Within HSE06 hybrid DFT, Li2GeSSe2 (#44) (remark: without LO-TO splitting) is found to have a highest zone-center phonon of 365 cm-1.
Within r2SCAN meta-GGA, Ir2FeNi (#119) (remark: without LO-TO splitting) is found to have a highest zone-center phonon of 223 cm-1.
ReRuRhGe (#216) was studied in MACE-MPA-0 (machine-learned potential) (remark: without LO-TO splitting), where its highest zone-center phonon equals 145 cm-1.
Within SevenNet-l3i5 (machine-learned potential), RbLi2As (#225) (remark: without LO-TO splitting) is found to have a highest zone-center phonon of 208 cm-1.